CrB-type niobium monoboride, (1 0 0) surface, 4.9 Å thick by r2SCAN meta-GGA => nearest-neighbor distance averaged over all atoms 2.062 Å, z_max − z_min of the slab's atomic positions 3.123 Å, minimum nearest-neighbour distance 1.765 Å